Calculated properties

## ZrTaN2 (P-6m2), -2.25% strain along the [11-20] axis, no transverse cell relaxation
PET-MAD-S 1.6 (machine-learned potential) results
wavenumber of the lowest-lying optical phonon at the Brillouin zone centre (negative if imaginary): 158.8 cm^-1

## rocksalt zinc(II) oxide, +1% (001) biaxial strain, out-of-plane dimension fixed
PET-MAD-S 1.6+D3(BJ) (machine-learned potential) results
wavenumber of the lowest-lying optical phonon at the Brillouin zone centre (negative if imaginary): 235.0 cm^-1

## 2H-MoTe2 (P63/mmc), +2% biaxial strain in the (0001) plane, other dimensions held
LDA results
wavenumber of the lowest-lying optical phonon at the Brillouin zone centre (negative if imaginary): 23.44 cm^-1

## Cd2SeTe (P3m1), under biaxial strain of +1.6% in the (0001) plane
PBE+D3 results
wavenumber of the lowest-lying optical phonon at the Brillouin zone centre (negative if imaginary): 25.72 cm^-1

## C11b Cr2Al, +2% [110] uniaxial strain
CHGNet 0.3.0 (machine-learned potential) results
wavenumber of the lowest-lying optical phonon at the Brillouin zone centre (negative if imaginary): 189.3 cm^-1

## InGaN2 (P3m1)
PBEsol+D3 results
wavenumber of the lowest-lying optical phonon at the Brillouin zone centre (negative if imaginary): 101.0 cm^-1

## PtSe2 (platinum diselenide), 2D sheet, constrained to the PtS2 lattice
PBE results
wavenumber of the lowest-lying optical phonon at the Brillouin zone centre (negative if imaginary): 172.9 cm^-1

## CoAgCu4 (Cm)
PET-OMat-S (machine-learned potential) results
wavenumber of the lowest-lying optical phonon at the Brillouin zone centre (negative if imaginary): 112.6 cm^-1

## rhombohedral KNbO3 (R3m)
r²SCAN results
wavenumber of the lowest-lying optical phonon at the Brillouin zone centre (negative if imaginary): 187.0 cm^-1

## TiHfFe4 (F-43m)
PET-OMat-S (machine-learned potential) results
wavenumber of the lowest-lying optical phonon at the Brillouin zone centre (negative if imaginary): 142.1 cm^-1

## inverse perovskite strontium lithium hydride (Pm-3m)
PET-OMat-S (machine-learned potential) results
wavenumber of the lowest-lying optical phonon at the Brillouin zone centre (negative if imaginary): 270.9 cm^-1

## GaZn (P4/mmm)
PBE results
wavenumber of the lowest-lying optical phonon at the Brillouin zone centre (negative if imaginary): 73.42 cm^-1

## W6Ag (Fmmm)
GFN1-xTB (tight binding) results
wavenumber of the lowest-lying optical phonon at the Brillouin zone centre (negative if imaginary): -57.34 cm^-1

## Sb2Te3 (antimony tritelluride) (R-3m), +1.5% [11-20] uniaxial strain
PET-OMat-S+D3(BJ) (machine-learned potential) results
wavenumber of the lowest-lying optical phonon at the Brillouin zone centre (negative if imaginary): 50.16 cm^-1

## Ge3Si (P3m1)
PET-OMat-S (machine-learned potential) results
wavenumber of the lowest-lying optical phonon at the Brillouin zone centre (negative if imaginary): 52.66 cm^-1

## TaPtS4, sheet, +4.5% biaxial strain in its plane
PBE results
wavenumber of the lowest-lying optical phonon at the Brillouin zone centre (negative if imaginary): -66.07 cm^-1

## MgZnGe2O6 (R3)
SevenNet-l3i5 (machine-learned potential) results
wavenumber of the lowest-lying optical phonon at the Brillouin zone centre (negative if imaginary): 122.2 cm^-1

## NaInSe2 (R-3m), +2.4% strain along the [1-100] axis, no transverse cell relaxation
revPBE+D3(BJ) results
wavenumber of the lowest-lying optical phonon at the Brillouin zone centre (negative if imaginary): 96.29 cm^-1

## ceria (cerium(IV) oxide) (Fm-3m), -1% [110] uniaxial strain
PBE+D3(BJ) results
wavenumber of the lowest-lying optical phonon at the Brillouin zone centre (negative if imaginary): 293.7 cm^-1

## KBiAlTaO6 (P4mm)
MACE-MPA-0 (machine-learned potential) results
wavenumber of the lowest-lying optical phonon at the Brillouin zone centre (negative if imaginary): -71.23 cm^-1

## MnCrGa2 (Fm-3m)
LDA results
wavenumber of the lowest-lying optical phonon at the Brillouin zone centre (negative if imaginary): 201.3 cm^-1

## NbTi3Si2Ge2 (Pmmm)
PET-MAD-S 1.6 (machine-learned potential) results
wavenumber of the lowest-lying optical phonon at the Brillouin zone centre (negative if imaginary): 26.75 cm^-1

## Al3Sb2As (P3m1)
LDA results
wavenumber of the lowest-lying optical phonon at the Brillouin zone centre (negative if imaginary): 48.22 cm^-1

## PbBiO2Cl (Cmcm)
LDA results
wavenumber of the lowest-lying optical phonon at the Brillouin zone centre (negative if imaginary): 72.97 cm^-1

## CdHgTe2 (P-4m2)
MACE-MPA-0 (machine-learned potential) results
wavenumber of the lowest-lying optical phonon at the Brillouin zone centre (negative if imaginary): 27.36 cm^-1

## Ba2SnTiO6 (P4/mmm)
PET-OMat-S (machine-learned potential) results
wavenumber of the lowest-lying optical phonon at the Brillouin zone centre (negative if imaginary): -311.6 cm^-1

## Ge3Si5 (Cmm2)
GFN1-xTB (tight binding) results
wavenumber of the lowest-lying optical phonon at the Brillouin zone centre (negative if imaginary): 72.85 cm^-1

## wurtzite SiGe, +3.6% (0001) biaxial strain, out-of-plane dimension fixed
GFN1-xTB (tight binding) results
wavenumber of the lowest-lying optical phonon at the Brillouin zone centre (negative if imaginary): 67.11 cm^-1

## Pb2HfZrO6 (I4mm)
SevenNet-0 (machine-learned potential) results
wavenumber of the lowest-lying optical phonon at the Brillouin zone centre (negative if imaginary): -58.88 cm^-1

## CuFeHf2O6 (R3)
MACE-MPA-0 (machine-learned potential) results
wavenumber of the lowest-lying optical phonon at the Brillouin zone centre (negative if imaginary): 82.56 cm^-1

## ScInN2 (P4/mmm)
PET-MAD-S 1.6 (machine-learned potential) results
wavenumber of the lowest-lying optical phonon at the Brillouin zone centre (negative if imaginary): 169.8 cm^-1

## MgZn2Te3 (Cm), +3% uniaxial strain along [100], other dimensions held
PBEsol results
wavenumber of the lowest-lying optical phonon at the Brillouin zone centre (negative if imaginary): 39.66 cm^-1